First-principles data

Task: estimate the optB86b-vdW result for SnTlSeCl (space group Pmmn).
Answer: magnetization M 0.00 μ_B/atom

Q: What does r2SCAN+rVV10 give for Sb<sub>2</sub>S<sub>3</sub> (antimony trisulfide) (space group P2<sub>1</sub>/m)?
A: The magnetization M is 0.00 μ_B/atom.

Task: estimate the rev-vdW-DF2 result for BiTeF (space group R-3m).
Answer: magnetization M 0.00 μ_B/atom

Task: estimate the r2SCAN+rVV10 result for S<sub>3</sub>BrCl (space group Pc).
Answer: magnetization M 0.00 μ_B/atom

Task: estimate the DFT-r2SCAN result for Y5Pt2 (space group C2/c).
Answer: magnetization M 0.00 μ_B/atom

Task: estimate the r2SCAN+rVV10 result for Rb<sub>2</sub>C<sub>2</sub> (rubidium acetylide) (space group P-62m).
Answer: magnetization M 0.00 μ_B/atom

Q: What does r2SCAN+rVV10 give for La2RuI (space group P63/mmc)?
A: The magnetization M is 0.00 μ_B/atom.

Task: estimate the DFT-r2SCAN result for CsTlN<sub>2</sub>O<sub>6</sub> (space group Pmm2).
Answer: magnetization M 0.00 μ_B/atom

Q: What does DFT-r2SCAN give for CaBa<sub>2</sub>F<sub>6</sub> (space group Immm)?
A: The magnetization M is 0.00 μ_B/atom.

Task: estimate the DFT-r2SCAN result for Hf<sub>2</sub>MnMgN<sub>4</sub> (space group I-4m2).
Answer: magnetization M 0.56 μ_B/atom

Task: estimate the r2SCAN+rVV10 result for GeAsSe (space group Amm2).
Answer: magnetization M 0.00 μ_B/atom

Q: What does DFT-r2SCAN give for VCsB<sub>2</sub>O<sub>6</sub> (space group Cc)?
A: The magnetization M is 0.00 μ_B/atom.

Q: What does r2SCAN+rVV10 give for LaTeCl (space group P4/nmm)?
A: The magnetization M is 0.00 μ_B/atom.

Q: What does DFT-r2SCAN give for ThSi<sub>4</sub>O<sub>10</sub> (space group P4/ncc)?
A: The magnetization M is 0.00 μ_B/atom.

Q: What does DFT-PBEsol give for LiMgGa (space group P-62m)?
A: The magnetization M is 0.00 μ_B/atom.

Q: What does DFT-PBE give for Pd3TlInSe2 (space group R-3m)?
A: The magnetization M is 0.00 μ_B/atom.